Computed values

compound  space group  case  method  remark  ¹³⁹La isotropic hyperfine coupling constant [MHz]  ¹³⁹La dipolar hyperfine term A_dip (A∥ = A_iso + 2A_dip) [MHz]
hexagonal La2O3  P-3m1  Cr on La's site, charge +1, spin 1, about C3v symmetry, nucleus: La with 7 O at 2.36 to 2.67 Å, 3.98 Å from the atom with the most spin, mean of 6 alike  r²SCAN on HSE06 geometries  hardly checked against measurements for such a metal; the isotropic part lacks core polarization  -1.33  -0.35